DFT results

Task: estimate the LAK on r2SCAN geometries result for an O atom (bonded to 2 In and 2 Zn at 1.95 to 2.20 Å) in a-InGaZnO4 (low density, 4.75 g/cc) (pristine, quenched model 4) (remark: such values missed their lab check; a learned potential made the glass).
Answer: C_Q(¹⁷O) -1.20 MHz